Calculated properties

Q: What does r2SCAN+U+rVV10 give for the (010) face of CoPO3F·3H2O in P-1 (outermost layer H, subsurface H and F, from the bulk band edges)?
A: The electron affinity is 2.20 eV.

Q: What does hybrid DFT (HSE06) give for the (001) surface of Ruddlesden-Popper Sr3Fe2O6 in I4/mmm (ending in O over Sr, from the bulk band edges)?
A: The electron affinity is 1.61 eV.

Q: What does hybrid DFT (HSE06) give for the (112) face of ordered Hg0.5Zn0.5S in P-4m2 (outermost layer S, subsurface HgZn, from the bulk band edges)?
A: The electron affinity is 4.72 eV.

Task: estimate the hybrid DFT (HSE06) result for the (100) face of PbIn2S4 in Pnma (outermost layer Pb, subsurface S, from the bulk band edges).
Answer: electron affinity 3.52 eV

Task: estimate the hybrid DFT (HSE06) result for the (100) face of K3Ho(PO4)2 in P21/m (outermost layer half a layer of K, subsurface O, from the bulk band edges) (remark: 4f levels left out).
Answer: electron affinity -1.66 eV

Task: estimate the hybrid DFT (HSE06) result for the (011) face of sodium trihydrogen selenite (NaH3Se2O6) in P21/c (outermost layer H, subsurface Se, O, O and H, from the bulk band edges).
Answer: electron affinity 1.74 eV

Task: estimate the DFT (r2SCAN) result for the (013) face of Ag2MgGaF7 weberite (outermost layer 2 F, subsurface F and F, from the bulk band edges).
Answer: electron affinity 4.60 eV

Task: estimate the hybrid DFT (HSE06) result for the (0001) face of SrSnSi3O9 in P-6c2 (outermost layer half a layer of SrSn, subsurface 3 O, from the bulk band edges).
Answer: electron affinity 1.74 eV

Task: estimate the DFT (r2SCAN) result for the (010) face of strontium metagermanate (SrGeO3) in P-1 (outermost layer 3 O, subsurface 2 Sr, from the bulk band edges).
Answer: electron affinity 2.00 eV

Q: What does hybrid DFT (HSE06) give for the (10-10) surface of La3MgAlS7 in P63 (ending in S over S and La, from the bulk band edges)?
A: The electron affinity is 3.12 eV.

Q: What does hybrid DFT (HSE06) give for the (111) surface of galena (PbS) in Fm-3m (ending in half a plane of Pb over S, from the bulk band edges)?
A: The electron affinity is 3.14 eV.
As measured, PbS (Fm-3m) has an electron affinity of 4.6 eV (300 K).

Task: estimate the DFT (r2SCAN) result for the (-221) face of Mg4TiN4 in P-1 (outermost layer MgN (out of Mg4TiN4), subsurface Mg3TiN3 (out of Mg4TiN4) and Mg4TiN4, from the bulk band edges).
Answer: electron affinity 2.44 eV

Q: What does hybrid DFT (HSE06) give for the (101) face of SrSnS3 in Pnma (outermost layer S, subsurface Sr, from the bulk band edges)?
A: The electron affinity is 4.59 eV.

Task: estimate the DFT (r2SCAN) result for the (100) face of IrSb2 in P21/c (outermost layer Sb, subsurface Ir, from the bulk band edges).
Answer: electron affinity 4.20 eV

Q: What does hybrid DFT (HSE06) give for the (110) face of ordered CuGa0.5Al0.5SeS in C2 (outermost layer Cu, subsurface S, Cu, Se and Ga, from the bulk band edges)?
A: The electron affinity is 3.74 eV.

Q: What does hybrid DFT (HSE06) give for the (100) face of Y2P4O13 in C2221 (outermost layer half a layer of O, subsurface 2 O (out of PO2), half a layer of Y2P2O4, P (out of PO2), half a layer of O and O, from the bulk band edges)?
A: The electron affinity is 1.82 eV.